Simulation summary

formula; space group; theory; net spin moment [μ_B/atom]
Cu16ZnGa15Se16S15I; P1; r²SCANh; 0.00